Computed values

a-InGaZnO₄ obtained at a quenching rate of 3 K ps⁻¹, O atom (bonded to 2 In and 1 Ga; 2.92 Å from the defect) at an O vacancy holding one H (charge -1; as H on metal; the missing O was bonded to 2 In and 1 Ga; nearest metals Ga at 1.5 Å, In at 1.8 Å, In at 2.3 Å, Zn at 3.1 Å and Zn at 3.2 Å)
functional: LAK on r2SCAN geometries
remark: such values missed their lab check; a learned potential made the glass; it may ionize in a larger cell; metals trap two of the electrons, and in HSE06 such forms are almost never as stable as charge +1
quadrupole coupling C_Q of ¹⁷O: 3.62 MHz